{"formula": "fcc argon", "xc": "r²SCAN+rVV10", "mean Bader basin volume (Ar) [Å³]": 33.8}
{"formula": "Mg4Ir3Cu", "sg": "I4/mmm, tetragonal", "xc": "r²SCAN", "mean Bader basin volume (Mg) [Å³]": 5.0, "mean Bader basin volume (Ir) [Å³]": 26.7, "mean Bader basin volume (Cu) [Å³]": 18.1}
{"formula": "Ba2AuZrS5", "sg": "Cmc21", "xc": "r²SCAN+rVV10", "mean Bader basin volume (Ba) [Å³]": 25.3, "mean Bader basin volume (Au) [Å³]": 24.5, "mean Bader basin volume (Zr) [Å³]": 12.8, "mean Bader basin volume (S) [Å³]": 27.5}
{"formula": "C20H12F6O4", "sg": "P-1, triclinic", "xc": "r²SCAN+rVV10", "mean Bader basin volume (C) [Å³]": 8.9, "mean Bader basin volume (H) [Å³]": 5.6, "mean Bader basin volume (O) [Å³]": 15.1, "mean Bader basin volume (F) [Å³]": 15.5}